PBEsol gives the (001) surface of TiNb4C4 (I4/m) (4.4 Å film) a surface energy of 2.13 J/m2. HSE06 predicts that Cd at the In position (Cd_In) in In2GaAlTe4 (I-42m) (1 out of 8) (remark: doubtful: it includes the strain energy of another functional's geometry) has a substitution energy of 0.80 eV. HSE06 gives the Ti5MnRh4(110) surface (P4/mmm) (thickness t = 8.4 Å) a calculated band gap of 0.00 eV. HSE06 gives the Ta4Pd(010) surface (Fmmm) (thickness t = 9.0 Å) a density of states within about 0.2 eV of the Fermi level of 0.779 states/eV per atom. MACE-MPA-0 (machine-learned potential) gives Li substituting for Mg in Mg2Ga (P63/mmc) (1 in 36) a substitution energy of -0.26 eV. PBEsol gives the LaZnPO(101) surface (P4/nmm) (thickness t = 3.6 Å) an electron affinity of 2.19 eV. MACE-MPA-0 (machine-learned potential) gives FeCoPd2P2 (P-4m2) a volume of 12.6 Å³/atom. HSE12 gives Ag at the Pt position (Ag_Pt) in PtPd4InGe (P4/mmm) (1 out of 4) a density of states within about 0.4 eV of the Fermi level of 0.187 states/eV per atom. HSE06 gives Nb3W (R-3m) (remark: doubtful: it includes the strain energy of another functional's geometry) a formation energy of -0.01 eV/atom. r²SCAN+D3(BJ) gives HfWN (P3m1) a density of states within about 0.2 eV of the Fermi level of 0.299 states/eV per atom and a mean Fermi velocity of 6.526 10⁵ m/s. PBEsol gives the neutral Cs self-interstitial (Cs_i) in CsGaH4 (Pnma) (48 atoms per supercell) (remark: doubtful) a net spin moment of the cell of 0.250 μB and a largest spin moment on one atom of 0.004 μB. HSE06 predicts that the La2WN4(010) surface (Fddd) (thickness t = 5.3 Å) has a mean distance to the nearest neighbour of 1.998 Å, a distance between the film's outermost nuclei of 4.623 Å and a shortest distance between two atoms of 1.846 Å. r²SCAN predicts that a neutral Sn vacancy in Mg5Sn2 (C2/c) (28-atom cell) has a mean outward shift of the defect site's first shell of neighbours of -0.167 Å and a largest shift of a host atom of 0.502 Å. HISS+SOC predicts that the Zr2AuAl2(100) surface (P4/mbm) (thickness t = 16.4 Å) has a work function of 3.84 eV. r²SCAN+rVV10 predicts that a neutral Mn vacancy (V_Mn) (12-fold site) in Mn4C (Pm-3m) (C-rich case, periodic cell with 40 atoms) has a formation energy of 1.84 eV. HSE12s predicts that the rhombohedral sodium azide(10-10) surface (thickness t = 7.4 Å) has a calculated smallest direct gap of 2.449 eV.